- Sc5In2N7 (I4/mmm, no. 139), at 9 GPa: DFT (PBEsol) lattice parameter a 3.153 Å, lattice parameter c 31.43 Å, D_calc 5.874 g/cc, average nearest-neighbor distance 2.203 Å, shortest bond length from In to its first coordination sphere 2.229 Å, maximum distance from In to its first-shell neighbors 2.307 Å
- SnSiO4 (I-4, no. 82): DFT (PBEsol) G_H 12.71 GPa, Young's modulus E in the Hill approximation 31.21 GPa, elastic constant C11 45.76 GPa, elastic constant C12 -6.24 GPa, elastic constant C13 15.35 GPa
- MgCdZn2O4 (P1, no. 1): DFT-LDA harmonic mean of the directional hole effective masses 0.538 m0, energy relative to the ordered Amm2 structure -4.448 meV atom⁻¹
- NaNb4O5F (P4/mmm, no. 123), +2% biaxial strain parallel to (001), zero out-of-plane strain: SCAN computed electronic band gap 0.00 eV